compound, symmetry, case, theory, result
triclinic C10H16N2O2, No. 2, at a pressure of 0.5 GPa, r2SCAN+D3(BJ), longest distance from C to its first shell of neighbours 1.397 Å; change in volume -3.259 %
C6H16B2Cl4N2, P-1, +1.5% biaxial strain in the (001) plane, HSE06+D3, longest distance from C to its first shell of neighbours 1.091 Å
triclinic C28H30O2S2, No. 2, at a pressure of 1 GPa, r2SCAN+D3(BJ), longest distance from C to its first shell of neighbours 1.502 Å; change in volume -6.702 %
Ta2Nb2C5, Cm, +1.2% biaxial strain in the (001) plane, r2SCAN, longest distance from C to its first shell of neighbours 2.344 Å; strain normal to the (001) plane -0.783 %